NaCuZr<sub>2</sub>F<sub>11</sub>(010) in P-1, triclinic, outermost layer F, subsurface NaF and F and, on the other side, outermost layer F, subsurface F
functional: r2SCAN meta-GGA
mean surface energy: 0.43 J/m²
mean tensile surface stress averaged over directions: 0.1 N/m

CaTi2O5 in Pbam, Ti on Ca's site
functional: r²SCAN with HSE06 band edges
remark: further charges may be stable
unpaired electrons (charge +3): 1
unpaired electrons (charge +2): 0.00
unpaired electrons (charge +1): 1